DFT results

## triclinic ordered Ba<sub>4.5</sub>Ca<sub>1.5</sub>La<sub>2</sub>Fe<sub>4</sub>O<sub>15</sub> in P1, No. 1
r2SCAN+U results
nearest-neighbour bond length d(Fe–O): 1.84 Å
nearest-neighbour bond length d(Ca–O): 2.30 Å
nearest-neighbour bond length d(La–O): 2.35 Å
nearest-neighbour bond length d(Ba–O): 2.57 Å

## Rb3Lu(AsO4)2 in P-3m1
DFT (r2SCAN) results
nearest-neighbour bond length d(As–O): 1.65 Å
nearest-neighbour bond length d(Lu–O): 2.20 Å
nearest-neighbour bond length d(Rb–O): 2.69 Å

## cubic LiHgBi in F-43m, No. 216
r2SCAN+rVV10 results
nearest-neighbour bond length d(Hg–Bi): 2.93 Å
nearest-neighbour bond length d(Li–Hg): 2.93 Å

## PaMoO5 in C2/c
DFT (r2SCAN) results
nearest-neighbour bond length d(Mo–O): 1.94 Å
nearest-neighbour bond length d(Pa–O): 2.03 Å

## tetragonal AcAmB<sub>12</sub> in P4/mmm, No. 123
DFT (r2SCAN) results
nearest-neighbour B–B distance: 1.66 Å
nearest-neighbour bond length d(Am–B): 3.05 Å
nearest-neighbour bond length d(Ac–B): 3.07 Å

## Ag5BiSe5 in C2/m
DFT (r2SCAN) results
nearest-neighbour bond length d(Ag–Se): 2.58 Å
nearest-neighbour bond length d(Bi–Se): 2.77 Å

## monoclinic C<sub>8</sub>H<sub>4</sub>B<sub>2</sub>S<sub>6</sub> in P2<sub>1</sub>/c, No. 14
r2SCAN+rVV10 results
nearest-neighbour bond length d(C–H): 1.08 Å
nearest-neighbour C–C distance: 1.37 Å
nearest-neighbour B–B distance: 1.67 Å
nearest-neighbour bond length d(C–S): 1.71 Å

## monoclinic La<sub>4</sub>PN<sub>2</sub>Te<sub>2</sub> in C2/m, No. 12
r2SCAN+rVV10 results
nearest-neighbour bond length d(La–N): 2.22 Å
nearest-neighbour bond length d(La–P): 2.96 Å
nearest-neighbour bond length d(La–Te): 3.46 Å

## Bi4FeAl7O18 in P2
r2SCAN+U results
nearest-neighbour bond length d(Al–O): 1.74 Å
nearest-neighbour bond length d(Fe–O): 1.95 Å
nearest-neighbour bond length d(Bi–O): 2.15 Å

## orthorhombic LaMgNi<sub>2</sub> in Pnma, No. 62
DFT (r2SCAN) results
nearest-neighbour Ni–Ni distance: 2.33 Å
nearest-neighbour bond length d(Mg–Ni): 2.62 Å
nearest-neighbour bond length d(La–Ni): 2.96 Å

## orthorhombic Ca<sub>3</sub>Pd<sub>2</sub>Zn<sub>3</sub> in Cmcm, No. 63
DFT (r2SCAN) results
nearest-neighbour bond length d(Pd–Zn): 2.54 Å
nearest-neighbour bond length d(Ca–Zn): 3.02 Å
nearest-neighbour bond length d(Ca–Pd): 3.07 Å

## cubic AgHf<sub>2</sub>S<sub>4</sub> in Fd-3m, No. 227
DFT (r2SCAN) results
nearest-neighbour bond length d(Ag–S): 2.47 Å
nearest-neighbour bond length d(Hf–S): 2.57 Å

## rhombohedral Ca<sub>6</sub>P<sub>3</sub>N in R-3, No. 148
r2SCAN+rVV10 results
nearest-neighbour bond length d(Ca–N): 2.44 Å
nearest-neighbour bond length d(Ca–P): 2.82 Å

## hexagonal HfVB<sub>4</sub> in P6/mmm, No. 191
DFT (r2SCAN) results
nearest-neighbour B–B distance: 1.77 Å
nearest-neighbour bond length d(V–B): 2.32 Å
nearest-neighbour bond length d(Hf–B): 2.49 Å

## monoclinic Cs<sub>2</sub>NiAtO<sub>6</sub> in C2/m, No. 12
r2SCAN+U results
nearest-neighbour bond length d(Ni–O): 1.91 Å
nearest-neighbour bond length d(At–O): 1.97 Å
nearest-neighbour bond length d(Cs–O): 3.19 Å

## tetragonal Y<sub>2</sub>FeGa<sub>8</sub> in P4/mmm, No. 123
DFT (r2SCAN) results
nearest-neighbour bond length d(Fe–Ga): 2.48 Å
nearest-neighbour Ga–Ga distance: 2.60 Å
nearest-neighbour bond length d(Y–Ga): 2.99 Å